First-principles data

* Si (Fd-3m), N_Si at the ISF on the (111) plane, net charge +1 e: PBEsol on rescaled r2SCAN geometries (VASP) (remark: not checked against measurements) segregation energy at the site closest to the fault plane (negative = bound) 0.016 eV, E_seg at the most stable site near the fault, negative for binding 0.000 eV
* Al1 Ru1 (Pm-3m), Pd_Al at the unstable stacking fault (USF) of the [001](110) slip system: RPBE on r2SCAN geometries (remark: not checked against measurements; the reference site may not be converged; the straight path's top, though a path that relaxes sideways is lower) segregation energy at the site closest to the fault plane (negative = bound) 0.521 eV, E_seg at the most stable site near the fault, negative for binding -0.164 eV
* Sn in place of one Si atom 2.7 Å below the Si-terminated IrSi(011) surface, axes b < a < c: BEEF-vdW on rescaled rev-vdW-DF2 geometries (remark: the same calculation in rev-vdW-DF2 missed its lab check on pure metals; reference state: a whole plane shifted sideways, so it may depend on the slab's size) energy of the impurity at this site relative to the same kind of site 4.5 Å deep (negative means more stable here) -0.12 eV
* Ni-terminated δ-Ni2Si(100) with Ru substituted for one first-layer Ni atom, b < a < c setting: BEEF-vdW on rescaled rev-vdW-DF2 geometries (remark: the same calculation in rev-vdW-DF2 missed its lab check on pure metals) energy of the impurity at this site relative to the same kind of site 4.4 Å deep (negative means more stable here) 0.48 eV
* W (Im-3m), Cu_W at the (112) CTB: r2SCAN (remark: not checked against measurements) segregation energy at the site closest to the fault plane (negative = bound) 0.007 eV, E_seg at the most stable site near the fault, negative for binding -0.537 eV
* SiC (P63mc), Zr on Si's site at the triple Shockley stacking fault (5,3) on (0001), 4H polytype, Zhdanov numbers counted towards the Si face, charge 0: PBEsol on rescaled r2SCAN geometries (VASP) (remark: not checked against measurements) segregation energy at the site closest to the fault plane (relative to the bulk cubic site, negative if bound) 0.166 eV, ΔE_seg (most stable site near the fault vs. bulk cubic site, < 0 if bound) 0.013 eV
* N1 Ti1 (Fm-3m), Fe substituting for Ti at the unstable stacking fault for 1/2[1-10] slip on (110): r2SCAN (remark: not checked against measurements) segregation energy at the site closest to the fault plane (negative = bound) -0.522 eV
* Nb (Im-3m), As on Nb's site at the top of the slip by 1/2[1-11] on (110): r2SCAN (remark: not checked against measurements) segregation energy at the site closest to the fault plane (negative = bound) -0.299 eV, change in fault energy per 1% of sites, estimated for a dilute random solid solution -2.8 mJ/m²
* O1 Zn1 (P6_3mc), indium on the zinc site at the (10-10) inversion domain boundary (IDB*), net charge +1 e: HSE06 on r2SCAN geometries (remark: not checked against measurements) segregation energy at the site closest to the fault plane (negative = bound) 0.036 eV, E_seg at the most stable site near the fault, negative for binding -0.029 eV
* Ir (Fm-3m), Mn_Ir at the ISF on the (111) plane: PBEsol on r2SCAN geometries (remark: not checked against measurements; this method finds another magnetic state) segregation energy at the site closest to the fault plane (negative = bound) -0.187 eV
* Mo (Im-3m), Fe on Mo's site at the top of the slip by 1/2[1-11] on (110): RPBE on r2SCAN geometries (remark: not checked against measurements) segregation energy at the site closest to the fault plane (negative = bound) -0.364 eV
* Cu (Fm-3m), substitutional Te on the Cu site at the (111) extrinsic stacking fault: RPBE on r2SCAN geometries (remark: not checked against measurements) segregation energy at the site closest to the fault plane (negative = bound) -0.130 eV
* Al1 Ni1 (Pm-3m), Pd_Ni at the (112) APB, fault vector 1/2[11-1]: r2SCAN (remark: not checked against measurements) segregation energy at the site closest to the fault plane (negative = bound) -0.307 eV
* Al (Fm-3m), Re_Al at the ISF on the (111) plane: RPBE on rescaled r2SCAN geometries (VASP) (remark: not checked against measurements; the reference site may not be converged) segregation energy at the site closest to the fault plane (negative = bound) 0.081 eV, E_seg at the most stable site near the fault, negative for binding -0.098 eV
* Ru (P63/mmc), P on Ru's site at the coherent twin boundary on (10-12): PBEsol on r2SCAN geometries (remark: not checked against measurements; the reference site may not be converged) ΔE_seg (smaller-volume site in the fault plane, negative = segregation favored) -1.560 eV
* Mo in place of one Si atom 1.4 Å below the Si-terminated MnP-type RhSi(011) surface, axes b < a < c: rev-vdW-DF2 (remark: this method missed its lab check on pure metals; a whole plane shifted sideways, so it may depend on the slab's size; reference state: a whole plane shifted sideways, so it may depend on the slab's size) energy of the impurity at this site relative to the same kind of site 4.2 Å deep (negative means more stable here) -0.21 eV
* AlN (F-43m), S on N's site at the intrinsic stacking fault on (111), charge +1: PBEsol on rescaled r2SCAN geometries (VASP) (remark: not checked against measurements; uncertain by about 0.02 eV from the potential step across the fault) dopant segregation energy at the site closest to the fault plane, taken from the side of the polar fault with the lower dopant energy, negative values meaning segregation is favored 0.481 eV, minimum segregation energy over sites near the planar fault, for the side of the polar fault on which the defect has the lower energy, negative if bound to the fault -0.072 eV
* C in place of one Co atom 0.9 Å below the Co/Si-terminated CoSi(100) surface, C relaxes off the site: BEEF-vdW on rescaled rev-vdW-DF2 geometries (remark: the same calculation in rev-vdW-DF2 missed its lab check on pure metals; reference state: run without spin, though it may be magnetic) energy of the impurity at this site relative to the same kind of site 4.3 Å deep (negative means more stable here) -1.60 eV
* substitutional C at the Ta site 3.3 Å below the Si-terminated TaSi2(10-12) surface, off-site relaxation of C: RPBE on rescaled rev-vdW-DF2 geometries (remark: the same calculation in rev-vdW-DF2 missed its lab check on pure metals; a host atom moved far off its site; reference state: a host atom moved far off its site; reference state: metastable, as the impurity lies lower away from the site) energy of the impurity at this site relative to the same kind of site 4.2 Å deep (negative means more stable here) -0.87 eV
* Ta (Im-3m), Be_Ta at the (112) CTB, after in-plane rigid-body translation from the ideal configuration: r2SCAN (remark: not checked against measurements; the reference site may not be converged) segregation energy at the site closest to the fault plane (negative = bound) -0.071 eV, E_seg at the most stable site near the fault, negative for binding -0.185 eV
* AlSb (F-43m), Be on Al's site at the intrinsic stacking fault on (111), charge -1: r2SCAN (VASP) (remark: not checked against measurements; uncertain by about 0.005 eV from the potential step across the fault) dopant segregation energy at the site closest to the fault plane, taken from the side of the polar fault with the lower dopant energy, negative values meaning segregation is favored 0.040 eV, minimum segregation energy over sites near the planar fault, for the side of the polar fault on which the defect has the lower energy, negative if bound to the fault 0.018 eV
* Rh (Fm-3m), Mn substituting for Rh at the unstable stacking fault for 1/6[11-2] slip on (111): r2SCAN (remark: not checked against measurements) segregation energy at the site closest to the fault plane (negative = bound) -0.064 eV, change in fault energy per 1% of sites, estimated for a dilute random solid solution -5.2 mJ/m²
* Ta in place of one Ni atom 0.7 Å below the Si-terminated NiSi2(111) surface: r2SCAN+rVV10 on rescaled rev-vdW-DF2 geometries (remark: the same calculation in rev-vdW-DF2 missed its lab check on pure metals; reference state: a whole plane shifted sideways, so it may depend on the slab's size) energy of the impurity at this site relative to the same kind of site 3.8 Å deep (negative means more stable here) -1.20 eV
* Te1 Zn1 (F-43m), vacant Te site at the coherent twin boundary lying on the (111) plane, rotational twin, charge state 0: r2SCAN (remark: not checked against measurements) segregation energy at the site closest to the fault plane (negative = bound) -0.003 eV, E_seg at the most stable site near the fault, negative for binding -0.004 eV
* InAs (F-43m), Ga on In's site at the coherent twin boundary on (111), a rotation twin, charge 0: r2SCAN (remark: not checked against measurements) segregation energy at the site closest to the fault plane (negative = bound) 0.017 eV, E_seg at the most stable site near the fault, negative for binding 0.001 eV, change in fault energy per 1% of sites, estimated for a dilute random solid solution 0.1 mJ/m²
* Au (Fm-3m), Cr_Au at the ISF on the (111) plane: PBEsol on r2SCAN geometries (remark: not checked against measurements) segregation energy at the site closest to the fault plane (negative = bound) 0.046 eV, E_seg at the most stable site near the fault, negative for binding 0.002 eV
* As1 Ga1 (F-43m), C_Ga at the (110) APB, after in-plane rigid-body translation from the ideal configuration, in the +1 charge state: r2SCAN (VASP) (remark: not checked against measurements; the reference site may not be converged) segregation energy at the site closest to the fault plane (negative = bound) -0.837 eV
* Mo1 Si2 (I4/mmm), Ge substituting for Mo at the (110) stacking fault, fault vector 1/4[1-11]: r2SCAN (remark: not checked against measurements) segregation energy at the site closest to the fault plane (negative = bound) -0.223 eV, E_seg at the most stable site near the fault, negative for binding -0.348 eV
* Al3Sc (Pm-3m), Co on Sc's site at the antiphase boundary on (111), with a shift of 1/2[1-10]: RPBE on r2SCAN geometries (remark: not checked against measurements; the reference site may not be converged; a lower structure may be missing; this method finds another magnetic state) segregation energy at the site closest to the fault plane (negative = bound) -0.456 eV
* CdTe (F-43m), Sb on Te's site at the coherent twin boundary on (111), a rotation twin, charge -1: HSE06 on r2SCAN geometries (remark: not checked against measurements) dopant segregation energy at the site closest to the fault plane, taken from the side of the polar fault with the lower dopant energy, negative values meaning segregation is favored 0.013 eV, minimum segregation energy over sites near the planar fault, for the side of the polar fault on which the defect has the lower energy, negative if bound to the fault 0.007 eV
* O in place of one Al atom 2.2 Å below the Al/Ir-terminated IrAl(110) surface, O relaxes off the site: RPBE on rescaled rev-vdW-DF2 geometries (remark: the same calculation in rev-vdW-DF2 missed its lab check on pure metals; metastable, as the impurity lies over 1 eV lower away from the site; reference state: a whole plane shifted sideways, so it may depend on the slab's size) energy of the impurity at this site relative to the same kind of site 4.4 Å deep (negative means more stable here) 0.44 eV
* In1 N1 (P6_3mc), Ga solute atom at an In lattice site near the I2 SF on (0001), net charge 0 e: PBEsol on r2SCAN geometries (remark: not checked against measurements) segregation energy at the site closest to the fault plane (negative = bound) 0.016 eV, E_seg at the most stable site near the fault, negative for binding -0.001 eV